r2SCAN+U gives U2AmO6 in P2 (remark: Two compounds that might be among its lowest competing phases, U5Am5O19 (structure by analogy, space group P1, with 29 atoms in its primitive cell) and U9AmO20 (structure by analogy, space group P-1, with 30 atoms in its primitive cell), went uncalculated, so the energy above the hull may be too low) a distance to the convex hull of 21 meV/atom.